DFT results

r²SCAN+rVV10 gives a sheet of CoBr2 (space group P-3m1) (1 layer) an electron affinity of 5.14 eV.
DFT-LDA gives the (0 1 0) face of Pb₄SnSe₂Te₃ (space group #44) (6.3 Å thick film) an electron affinity of 3.71 eV.
DFT (r2SCAN) gives the (1 0 0) face of YMoO₃ (space group #62) (11.8 Å thick film) (remark: not the ground state) an electron affinity of 2.96 eV.
DFT (PBEsol) gives a (001)-oriented slab of ScSe₂ (approximately 10 Å thick) an electron affinity of 4.31 eV.
rVV10 gives a nanosheet of vanadium oxytrifluoride (space group #36) (1-layer) an electron affinity of 6.96 eV.
r²SCAN+D3(BJ) gives a nanosheet of ordered GaSe₀.₇₅S₀.₂₅ (space group #12) (1-layer) (remark: doubtful) an electron affinity of 3.55 eV.
HISS predicts that the (010) surface of BeZnS2 (space group Cm) (7.2 Å film) has an electron affinity of 2.71 eV.
DFT-LDA predicts that a nanosheet of ScInS₃ has an electron affinity of 4.91 eV.
PBEsol+U predicts that the (11-20) face of InZnVF₆ (space group #149) (10.7 Å thick film) has an electron affinity of 4.11 eV.
SCAN+rVV10 gives the (11-20) face of ordered Mg₀.₂₅Cd₀.₇₅S₀.₂₅Te₀.₇₅ (space group #160) (11.2 Å thick film) an electron affinity of 3.97 eV.
WC gives the (1 0 0) face of BeCd₃Te₄ (space group #121) (15.7 Å thick film) an electron affinity of 4.72 eV.
optPBE-vdW gives the (0 0 1) face of foordite tin niobate (5.6 Å thick film) (remark: doubtful: the cells may differ in a second way, such as a distortion that only some of them made, so their differences needn't come from the stated change) an electron affinity of 4.14 eV.